compound; case; functional; remark; net Ni growth per cycle (400 °C) [atoms/nm²]; net Si growth per cycle (400 °C) [atoms/nm²]
thermal ALD of Ni2Si on Ni-terminated δ-Ni2Si(100) (axes b < a < c) from Ni(CH2CHCH2)Cp, then Si2H6; doses: 10 Pa for 2 s then 100 Pa for 10 s, with 5 s purges; a mean-field microkinetic model on rev-vdW-DF2 (worse than guessing on published processes); "this model missed its lab check; growth from the precursor alone may be false; the precursor already loosens a ligand as it lands; the model has no sink for the precursor's carbon, so any that stays limits growth; saturation is unsure, as dense layers rebuild the surface; no growth of Ni2Si, with solid C favoured; that may be false, as this functional puts deposition too far uphill"; 0.00; 0.00